[transition-state theory on r2SCAN+rVV10] H-terminated Si(100)-(2×1) (one H per dimer atom), etch step (*Si)2(*SiH)Si• + HBr(g) → (*Si)2(*SiH)SiBr + H(g) (the dangling bond taking Br from HBr), A_cell = 1.18 nm² (remark: this method missed its lab check on barriers; semilocal DFT tends to lower or remove radicals' barriers): log10 of the elementary-step rate per free surface site in s⁻¹ from the gas at p = 1 Torr and T = 25 °C = 1.2, log10 of the elementary-step rate per free surface site in s⁻¹ from the gas at p = 1 Torr and T = 250 °C = 2.5, log10 of the elementary-step rate per free surface site in s⁻¹ from the gas at p = 1 Torr and T = 600 °C = 3.4, log10(k/s⁻¹) for barrier crossing from the adsorbed state at 25 °C = 5.5, log10(k/s⁻¹) for barrier crossing from the adsorbed state at 250 °C = 9.1, log10(k/s⁻¹) for barrier crossing from the adsorbed state at 600 °C = 11.0
[transition-state theory on RPBE//r2SCAN+rVV10] α-cristobalite SiO2(101) with a single-silanol density of 4.9 nm⁻², reaction O-Zr(NEtMe)3* + H2S → O-Zr(NEtMe)2(SH)* + HNEtMe (co-reactant's ligand exchange; following O-H* + Zr(NEtMe)4 → O-Zr(NEtMe)3* + HNEtMe; the grafted Zr is bonded to one O and one OH of the surface), A_cell = 1.63 nm² (remark: r2SCAN+rVV10 missed its lab check on barriers): common logarithm of the reaction rate in s⁻¹ per open site under 1 Torr of reactant gas at 400 °C = 1.3, common logarithm of the barrier-crossing rate constant in s⁻¹, starting from an intermediate, T = 100 °C = 1.4, common logarithm of the barrier-crossing rate constant in s⁻¹, starting from an intermediate, T = 200 °C = 3.3, common logarithm of the barrier-crossing rate constant in s⁻¹, starting from an intermediate, T = 300 °C = 4.5, common logarithm of the barrier-crossing rate constant in s⁻¹, starting from an intermediate, T = 400 °C = 5.4